Calculated properties

Formula & Case & Functional & Remark & Closest H···P contact, H of the molecule to P of an inhibitor [Å] & Elevation of the precursor's Hf above the highest non-hydrogen atom of the undisturbed layer [Å] & sum of the Bader net atomic charges over the adsorbed molecule [e] \\
\hline
a-SiO2 (4.1 OH/nm²) & methoxo(methyl)bis(methylcyclopentadienyl)hafnium adsorbed on a full inhibitor layer of butylphosphonic acid (bound by BuPO3H2 + OH* → PC4H10O3* + H2O; 3.4 per nm²), less one molecule per cell,, surface cell area 1.45 nm² & r2SCAN+rVV10 & a better pose may have been missed; one patch of a glass that a learned potential made; the slab has a lower form & 2.95 & -0.2 & 0.01 \\